Calculated properties

P3m1 CuScS2(11-20) on P63/mmc WSe2(0001) by r²SCAN+rVV10 with HSE06 band edges -> valence offset (film less substrate) -0.0728 eV, conduction offset (film less substrate) 0.360 eV
trigonal Si3N4(10-10) covered by cubic GaN(110) by r²SCAN+rVV10 with HSE06 band edges -> valence offset (film less substrate) 0.426 eV, conduction offset (film less substrate) -2.71 eV; vs lab value: the interface of GaN with Si3N4: valence band offset 0.4 eV (Si3N4's edge is the higher, (0001) face, type II alignment, on GaN (0001), photoemission); the interface of GaN with Si3N4 (amorphous): conduction band offset 2.3 eV (Si3N4's edge is the higher, approximate, nominal SiN, LPCVD film)
BaSnO3(100) covered by Ca4P2O(001) by r²SCAN+rVV10 with HSE06 band edges -> valence offset (film less substrate) 2.88 eV, conduction offset (film less substrate) 2.33 eV
Fm-3m Mg2Si(110) on P212121 GeF2(011) by r²SCAN+rVV10 with HSE06 band edges -> valence offset (film less substrate) 2.48 eV, conduction offset (film less substrate) -2.12 eV
SrGeTeO6(0001) covered by hexagonal MoTe2(0001) by r²SCAN+rVV10 with HSE06 band edges -> valence offset (film less substrate) 1.16 eV, conduction offset (film less substrate) -2.88 eV
C2/c Y2MoO6(100) on Pbca PdS2(001) by r²SCAN+rVV10 with HSE06 band edges -> valence offset (film less substrate) -1.51 eV, conduction offset (film less substrate) 0.919 eV
ZnO(11-20) covered by MgSe(100) by r²SCAN+rVV10 with HSE06 band edges -> valence offset (film less substrate) 1.28 eV, conduction offset (film less substrate) 1.29 eV
I4/mmm Sr3Ti2O7(001) on Pnnm FeAs2(010) by r²SCAN+rVV10 with HSE06 band edges -> valence offset (film less substrate) 0.165 eV, conduction offset (film less substrate) 2.29 eV
Cu2MgSiS4(010) covered by tetragonal ZrO2(101) by r²SCAN+rVV10 with HSE06 band edges -> valence offset (film less substrate) -2.93 eV, conduction offset (film less substrate) -0.342 eV
Cmcm Sr3Sn2O7(100) on Pm-3m BaSnO3(100) by r²SCAN+rVV10 with HSE06 band edges -> valence offset (film less substrate) 0.112 eV, conduction offset (film less substrate) 1.66 eV
F-43m AlAs(111)A on I222 Ag2BaSnS4(010) by r²SCAN+rVV10 with HSE06 band edges -> valence offset (film less substrate) -0.847 eV, conduction offset (film less substrate) -0.187 eV
Hf2N2S(0001) covered by ZnGeN2(100) by r²SCAN+rVV10 with HSE06 band edges -> valence offset (film less substrate) -0.836 eV, conduction offset (film less substrate) 0.678 eV
V2O5(001) covered by LaSeF(0001) by r²SCAN+rVV10 with HSE06 band edges -> valence offset (film less substrate) 2.18 eV, conduction offset (film less substrate) 1.79 eV
AlF3(0001) covered by CaCO3(10-14) by r²SCAN+rVV10 with HSE06 band edges -> valence offset (film less substrate) 4.98 eV, conduction offset (film less substrate) 1.36 eV
F-43m ZnS(110) on Pnma NaMgF3(001) by r²SCAN+rVV10 with HSE06 band edges -> valence offset (film less substrate) 4.64 eV, conduction offset (film less substrate) -1.57 eV
Ba2ZnN2(110) covered by Xe(110) by r²SCAN+rVV10 with HSE06 band edges -> valence offset (film less substrate) -4.79 eV, conduction offset (film less substrate) 0.998 eV
R-3m KLuS2(10-14) on Pm-3m BaSnO3(100) by r²SCAN+rVV10 with HSE06 band edges -> valence offset (film less substrate) 2.05 eV, conduction offset (film less substrate) 2.75 eV
Ba3P4(110) covered by hexagonal ZnS(10-10) [4H polytype] by r²SCAN+rVV10 with HSE06 band edges -> valence offset (film less substrate) -1.85 eV, conduction offset (film less substrate) 0.523 eV
MgV2O6(001) covered by RhF3(10-14), fit 2 by r²SCAN+rVV10 with HSE06 band edges -> valence offset (film less substrate) 0.986 eV, conduction offset (film less substrate) 0.208 eV
P63/mmc BaNiO3(10-10) on Fm-3m CaO(100), fit 2 by r²SCAN+rVV10 with HSE06 band edges -> valence offset (film less substrate) -0.965 eV, conduction offset (film less substrate) -3.08 eV
PbZrO3(100) covered by HgCdTe2(100) [zincblende (110)] by r²SCAN+rVV10 with HSE06 band edges -> valence offset (film less substrate) 0.779 eV, conduction offset (film less substrate) -2.32 eV
I41/a SrZnF4(112) on Fm-3m MnS(100) by r²SCAN+rVV10 with HSE06 band edges -> valence offset (film less substrate) -4.35 eV, conduction offset (film less substrate) 0.488 eV
MgGeN2(010) covered by AlN(11-20) by r²SCAN+rVV10 with HSE06 band edges -> valence offset (film less substrate) -0.164 eV, conduction offset (film less substrate) 1.31 eV
I-42d CuBS2(101) on P-1 HfZrO4(001) [baddeleyite (001)] by r²SCAN+rVV10 with HSE06 band edges -> valence offset (film less substrate) 2.75 eV, conduction offset (film less substrate) 0.118 eV
R-3m KLaS2(10-14) on Pm-3m SrTiO3(100) by r²SCAN+rVV10 with HSE06 band edges -> valence offset (film less substrate) 1.36 eV, conduction offset (film less substrate) 1.47 eV
MgBe2N2(10-11) covered by CuInO2(11-20) by r²SCAN+rVV10 with HSE06 band edges -> valence offset (film less substrate) -0.193 eV, conduction offset (film less substrate) -3.93 eV
SrS2(100) covered by As2Te3(001) by r²SCAN+rVV10 with HSE06 band edges -> valence offset (film less substrate) 0.405 eV, conduction offset (film less substrate) -1.31 eV
CaSe(100) covered by Sb2Se3(101), fit 2 by r²SCAN+rVV10 with HSE06 band edges -> valence offset (film less substrate) -0.504 eV, conduction offset (film less substrate) -2.01 eV
YSF(0001) covered by Li3P(0001) by r²SCAN+rVV10 with HSE06 band edges -> valence offset (film less substrate) 2.07 eV, conduction offset (film less substrate) -0.182 eV
GaP(111)B covered by hexagonal ZnS(0001)A [4H polytype] by r²SCAN+rVV10 with HSE06 band edges -> valence offset (film less substrate) -0.694 eV, conduction offset (film less substrate) 0.535 eV; vs lab value: the interface of ZnS with GaP: valence band offset 0.83 eV (GaP's edge is the higher)
MoSe2(0001) covered by LiF(100), fit 2 by r²SCAN+rVV10 with HSE06 band edges -> valence offset (film less substrate) -4.20 eV, conduction offset (film less substrate) 6.24 eV
CuGaS2(110) covered by RbO(011) by r²SCAN+rVV10 with HSE06 band edges -> valence offset (film less substrate) 1.22 eV, conduction offset (film less substrate) 2.54 eV